First-principles data

Within vdW-DF-C09, BiVO3 in R3c is found to have a net moment of 0.40 μB/atom.
Within HISS, FePdS2 in P-6m2 (at p = 16 GPa) (remark: doubtful) is found to have a net moment of 0.72 μB/atom.
Ti2WPt3 in P3m1 (at p = 3 GPa) was studied in GGA-PBEsol, where its net moment equals 0.09 μB/atom.
Ir3Co in I4/mmm (uniaxial strain ε = +1% along [001]) was studied in LDA, where its net moment equals 0.00 μB/atom.